DFT results

compound	symmetry	system	functional	RPA adsorption energy of NH3 [eV]
GaP	-	(110) surface, sites: 1	the study of adsorption in the RPA (on RPBE's orbitals and r2SCAN+rVV10's structures)	-1.31
chalcopyrite CdSnP2	I-42d, no. 122	(110) surface, sites: 1	the study of adsorption in the RPA (on RPBE's orbitals and r2SCAN+rVV10's structures)	-1.12
ErCu4Be	P-6m2, no. 187	(10-10) surface, sites: 1	RPA, on RPBE's structures	-1.04